{"formula": "ordered Ge₀.₂₅Si₀.₇₅", "sg": "Pmmn", "xc": "r2SCAN meta-GGA", "formation energy [eV/atom]": 0.01}
{"formula": "BaZn₂Si₂", "sg": "I4/mmm", "xc": "r2SCAN+SOC", "formation energy [eV/atom]": -0.35}
{"formula": "Ba3Au4Cu2", "sg": "C2/m", "xc": "SOGGA", "remark": "doubtful: it includes the strain energy of another functional's geometry", "formation energy [eV/atom]": -0.41}
{"formula": "TiIr₂Al₈", "sg": "Immm", "xc": "rVV10", "remark": "doubtful: it includes the strain energy of another functional's geometry", "formation energy [eV/atom]": -0.58}
{"formula": "YTiNbIr₂", "sg": "I-4m2", "xc": "PET-OMAD-S (machine-learned potential)", "formation energy [eV/atom]": -0.63}
{"formula": "ZrMo2Ga4", "sg": "I4/mmm", "xc": "r2SCAN meta-GGA", "formation energy [eV/atom]": -0.34}
{"formula": "Sc₅CuSe₅S₃", "sg": "Cm", "xc": "mBEEF", "remark": "doubtful: it includes the strain energy of another functional's geometry", "formation energy [eV/atom]": -1.74}
{"formula": "Ti₂NbPd₈", "sg": "C2/m", "xc": "r2SCAN+rVV10", "remark": "doubtful: it includes the strain energy of another functional's geometry", "formation energy [eV/atom]": -0.54}